Simulation summary

| formula | space group | system | functional | remark | result |
|---|---|---|---|---|---|
| ZrLiSi | P-6m2 | - | GGA-PBEsol | without LO-TO splitting | highest zone-center phonon 566 cm⁻¹ |
| Cd2Hg4STe5 | P3m1 | - | PET-OMAD-S (machine-learned potential) | - | volume 32.9 Å³ per atom |
| Hg2GaAl | C2/m | - | HSE | - | elastic Debye temperature 143.3 K |
| Cr2IrRh | P4/mmm | - | MS-PBEl | - | volume 12.6 Å³ per atom |
| MgK2ZnH6 | Fm-3m | - | PET-MAD-S 1.6 (machine-learned potential) | - | Poisson's ratio (Hill average) 0.195; longitudinal speed of sound in a polycrystal 6.088 km/s; transverse speed of sound in a polycrystal 3.749 km/s; elastic Debye temperature 539.4 K |
| Ca2YS3 | P-3m1 | uniaxial strain ∥ [0001]: +1.5% | GGA-PBEsol | without LO-TO splitting | highest zone-center phonon 305 cm⁻¹ |
| FeCo2AlC | P4/mmm | (100) biaxial strain, ε = -2% | PBEsol+DMFT | - | largest lasting moment of a d shell in the paramagnet 0.551 μB; largest instantaneous moment of a d shell 1.786 μB; mass enhancement of the quasiparticles 1.787 |
| CaZnGe | P63mc | at 0.5 GPa | HSE | doubtful: it relaxed to a cell whose proportions differ from the given one's by over 8% | volume 21.8 Å³ per atom |